| formula | space group | method | remark | energy of mixing from Ta5Nb and Ta5V in the P2/m structure [meV/atom] |
|---|---|---|---|---|
| Ta10NbV | C2/m | rSCAN | doubtful: it includes the strain energy of another functional's geometry | 2.275 |